Calculated properties

- Ni-Cu-Al compound NiCuAl in Cm, #8, (010) surface, 4.1 Å film: MACE-MPA-0 (machine-learned potential) surface energy γ 1.68 J/m²
- Pd2InSb in P4/mmm, neutral Pd-on-In antisite, 32-atom cell, from the pure elements: DFT (PBE) (remark: doubtful: it includes the strain energy of another functional's geometry) formation energy -0.19 eV
- cadmium zinc sulfide (Cd2ZnS3) in P3m1, #156, arsenic substituting for sulfur (next to 4 Cd), 1 in 12: DFT (r2SCAN) (remark: doubtful: the moment doesn't fit the electron count, so bands are partly filled on this k-mesh) total spin magnetic moment of the cell 0.775 μ_B, maximum atom-resolved spin moment 0.232 μ_B
- TaMoS4, neutral Ta vacancy in a sheet, 36-atom cell: DFT (r2SCAN) vertical height h between the lowest and highest atoms 3.110 angstrom, average outward displacement of the defect's nearest neighbors 0.042 angstrom, maximum host-atom displacement Δr_max 0.092 angstrom
- Ga2In3As5 in Cm, neutral Ga vacancy (site 1 of 2), 40-atom cell, from the pure elements: MACE-MPA-0+D3(BJ) (machine-learned potential) formation energy 2.14 eV
- Pt-Cu-Sn compound PtCuSn2 in P-3m1, #164: DFT (PBEsol) mean density of states in a window of roughly ±0.2 eV centred on EF 0.357 states/eV per atom, average band velocity magnitude at EF 9.475 10⁵ m/s
- AlBNP in Pmm2, #25, carbon substituting for nitrogen, 25% C: rSCAN mean density of states in a window of roughly ±0.4 eV centred on EF 0.122 states/eV per atom
- SnSi3Ge4 in C2, #5, gallium substituting for silicon (site 3 of 3), 1 in 12: PET-OMAD-S (machine-learned potential) energy of substitution -0.07 eV